Simulation summary

formula; space group; case; functional; result
Sr₂CuO₄; No. 139; -; r2SCAN+rVV10; "calculated density 5.59 g/cc; E_hull (compound itself excluded from the hull) 26 meV/atom; E_coh 4.84 eV/atom; total density of states (TDOS) at EF 0.19 per eV per atom"
NaIn₂PS₂; No. 119; compare: mixture; PBE against the same mixture; PBE energy relative to the mixture of competing phases 19 meV/atom
CaHf₂TaN₅; No. 8; -; DFT-PBEsol; cell volume per atom 13 Å^3/atom
TiFeSb; No. 216; transition: Curie; PBE force theorem, Monte Carlo; Curie temperature from the magnetic force theorem 360 K
CrOBr; No. 59; -; r2SCAN with spin-orbit coupling in second variation; orbital magnetic moment of the most magnetic atom (r2SCAN) -0.014 μ_B
RbInO₂; No. 166; -; DFT-r2SCAN; formation energy per atom -1.7 eV/atom
TiCo₂Al₅; No. 139; -; DFT-r2SCAN; formation energy per atom -0.5 eV/atom
ZnSb₂O₆; No. 162; -; r2SCAN+rVV10; formation energy per atom -1.6 eV/atom